Calculated properties

formula & symmetry & case & functional & result & lab value \\
\hline
RhCo₂ & C2/m & uniaxial [010] strain of -3% & rSCAN & density of states within about 0.2 eV of the Fermi energy 0.944 states/eV per atom; spin polarization near the Fermi level -58.89 %; maximum site-projected spin moment 1.960 Bohr magnetons & - \\
elemental rhodium & - & - & PBE & density of states within about 0.2 eV of the Fermi energy 1.367 states/eV per atom; average Fermi velocity 5.850 10⁵ m/s; Hill shear modulus 154.3 GPa; Hill Young's modulus EH 385.9 GPa; single-crystal elastic constant C11 413.5 GPa; single-crystal elastic constant C12 179.9 GPa & shear modulus = 150 GPa (fcc, 293 K), Young's modulus = 386 GPa (293 K, 99% purity), C11 = 413 GPa (single crystal), C12 = 194 GPa (single crystal) \\